DFT results

Calculations on Mg2HgZn5S8 (No. 156) with PBEsol yield an elastic-constant Debye temperature T_D of 297.6 K. With PBEsol, we obtain for TaIr2Cu (No. 123) an elastic-constant Debye temperature T_D of 366.3 K. Calculations on Pb3Hf2ZrO9 (No. 156) with PBEsol yield an elastic-constant Debye temperature T_D of 347.5 K. With PBEsol, we obtain for CsRb2MgCl5 (No. 71) an elastic-constant Debye temperature T_D of 188.5 K.